Calculated properties

Formula; Case; Theory; Remark; Change in electronic energy from quartet to doublet [eV]
gaseous CoCp(NMe3)⁺; quartet, cation of: (cyclopentadienyl)(trimethylamine)cobalt; ωB97M-V//ωB97X-D3(BJ); the doublet is spin-contaminated, so the true gap may differ much; 0.51